Compound	System	Functional	Remark	E$_{rem}$, lowest value among the sites found, any ligands sourced from the surface [eV]
Ge(110) with top-site H termination (one H per top Ge atom) and 8.8 Br per nm² substituted for H	removal of one surface atom as GeBr4(g), surface unit cell of 1.36 nm²	rev-vdW-DF2//r²SCAN+rVV10	not checked against measurements; a rebuilt layer, which a real surface needn't reach; an upper bound	2.45
initially bare Si(111), with adatoms and rest atoms (2×2), after adsorbing 3.9 HBr per nm²	removal of one surface atom as SiBr4(g), 1.53 nm² cell	HSE06//r²SCAN+rVV10	not checked against measurements; a rebuilt layer, which a real surface needn't reach; an upper bound	4.16
initially bare Si0.5Ge0.5(100), with buckled dimers (p(2×2)), after adsorbing 9.8 Cl per nm²	removal of one surface atom as SiCl4(g), 1.23 nm² cell	RPBE//r²SCAN+rVV10	not checked against measurements; a rebuilt layer, which a real surface needn't reach; an upper bound; one random arrangement of the alloy	-0.33
4H-SiC(000-1), with one H on each top C atom, after adsorbing 6.1 HCl per nm²	removal of one surface atom as SiCl4(g), 0.98 nm² cell	rev-vdW-DF2//r²SCAN+rVV10	not checked against measurements; a rebuilt layer, which a real surface needn't reach; an upper bound; on the hexagonally stacked one of this polytype's two terraces	2.91
AlN(0001) with 75% of the surface Al atoms terminated by NH$_{2}$ and 25% by NH$_{3}$, after adsorption of 1.0 HCl/nm²	removal of one surface atom as NH3(g), surface unit cell of 1.00 nm²	r²SCAN+rVV10	not checked against measurements; a rebuilt layer, which a real surface needn't reach; an upper bound; the polar slab has an unscreened field	2.02
initially bare anatase TiO2(001), after adsorbing 5.5 HF per nm²	removal of one surface atom as TiF4(g), 1.28 nm² cell	HSE06//r²SCAN+rVV10	not checked against measurements; a rebuilt layer, which a real surface needn't reach; an upper bound; the starting surface has a lower form	2.08
GaAs (110) surface, bare before adsorption, with 8.9 × 10¹⁴ Cl atoms/cm² adsorbed	removal of one surface atom as GaCl3(g), surface unit cell of 1.35 nm²	rev-vdW-DF2//r²SCAN+rVV10	not checked against measurements; a rebuilt layer, which a real surface needn't reach; an upper bound	0.69
rearranged form of hydroxylated hexagonal La2O3(0001), with OH, after adsorbing 3.3 HF per nm²	removal of one surface atom as LaF3(g), 1.20 nm² cell	RPBE//r²SCAN+rVV10	not checked against measurements; a rebuilt layer, which a real surface needn't reach; an upper bound	2.87
ZrN (100) surface, bare before adsorption, with 28.6 × 10¹⁴ O atoms/cm² adsorbed	removal of one surface atom as Zr(g), surface unit cell of 0.84 nm²	r²SCAN+rVV10	not checked against measurements; a rebuilt layer, which a real surface needn't reach; an upper bound; its electronic state is in doubt; the slab may be too thin	15.00